- tetragonal Ga4Mg4PN3 (No. 107): HSE06 hybrid DFT (remark: doubtful: the cell and its end members may not have kept one structure) excess enthalpy over a mechanical mixture of P4/nmm MgGaN and P4/nmm MgGaP 105.6 meV atom⁻¹